Simulation summary

Formula; Symmetry; System; Functional; Remark; Electron–phonon coupling strength (Huang–Rhys factor) in charge state +2, from the geometry of charge state +1; Energy of the effective phonon mode at charge +2, 1D configuration coordinate for the +2/+1 transition [meV]; Electron–phonon coupling strength (Huang–Rhys factor) in charge state +1, from the geometry of charge state +2; Energy of the effective phonon mode at charge +1, 1D configuration coordinate for the +2/+1 transition [meV]; Luminescence band width at 0 K for capture of an electron by the defect with charge +2 [eV]
α-Al2O3; R-3c; Br on O's site, net spin 1 μB at charge +2 and 0 μB at charge +1, in a metastable form at charge +2; DD-r2SCAN; "one charge is never the lowest (negative U); one vibration describes it poorly; such values missed their lab check"; 43; 25; 63; 34; 0.59